Calculations on ScInGa2O6 in R3, rhombohedral ((0001)-plane biaxial strain: -1.5%) with PBE yield an energy relative to the unstrained cell of 6.168 meV/atom and a mean in-plane stress, positive in tension of -5.628 GPa.